First-principles data

Al on Si's site next to C on Si's site in alpha-quartz SiO2 (space group P3221) (charge -1, atom: C with 4 O at 1.32 to 1.43 Å, part of the defect) was studied in PBEsol ΔSCF on r2SCAN geometries (remark: such values missed their lab check), where its ΔE_B(C 1s) relative to C_Si (q = 0) equals -1.42 eV.